First-principles data

| formula | symmetry | functional | G [GPa] | elastic modulus (E) [GPa] | lateral contraction ratio ν | ρ_calc [g/cm3] | bulk modulus B [GPa] | universal elastic anisotropy index |
|---|---|---|---|---|---|---|---|---|
| CuSeO3 | P21/m | r2SCAN+rVV10 | 15.0 | 38.3 | 0.27 | 4.61 | 27.0 | 3.7 |